Computed values

DFT-PBEsol gives CaLaS2 (P4/mmm) a ΔH_f of -2.20 eV per atom. DFT-PBEsol gives BaCuMnSe3 (Cmcm) an isotropic aggregate V_P of 3.675 km/s, an aggregate shear-wave velocity V_S of 1.839 km/s and a Debye characteristic temperature from elastic data of 219.3 K. DFT (r2SCAN) gives Mg3Pd4Sb (C2/m) a cell volume per atom of 16.3 Å^3/atom. DFT (r2SCAN) gives As2BaNbRh (I-4m2) a DOS near E_F (about ±0.2 eV) of 0.735 states/eV per atom. hybrid DFT (HSE06) gives a neutral missing oxygen atom (next to 1 Al, 1 In and 2 Mg) in AlInMgO4 (Cm) (28-atom cell, μ_i = μ_i(pure element)) (remark: doubtful: it includes the strain energy of another functional's geometry) an energy of formation of 4.66 eV. DFT (r2SCAN) predicts that a (010)-cut slab of Ga (≈12-Å-thick layer) has a work function Φ of 4.46 eV. DFT (r2SCAN) gives a neutral missing palladium atom (site 1 of 2) in Ge7Ni12Pd2 (P-6) (42-atom cell, μ_i = μ_i(pure element)) an energy of formation of 1.06 eV. DFT-PBEsol gives Ga6P5Sb (Cm) a bulk elastic modulus of 72 GPa.